Calculated properties

## Y5ZrSb6 in #12, neutral Sb vacancy (site 2 of 2), 36-atom host supercell
WC results
DOS near EF (about ±0.4 eV): 0.376 states/eV per atom